DFT results

HSE06 run on α-quartz silicon(IV) oxide, Y_{Si} center, charge 0, spin 1/2, about C1 symmetry, nucleus: Si with 4 O at 1.60 to 1.61 Å, 3.53 Å from the atom with the most spin (remark: the isotropic part lacks core polarization) finished: smallest-magnitude principal value of the ²⁹Si hyperfine tensor = 0.86 MHz, ²⁹Si A-tensor principal component of second-largest magnitude = 2.06 MHz, ²⁹Si HF tensor principal value A_ii (largest in magnitude) = 2.17 MHz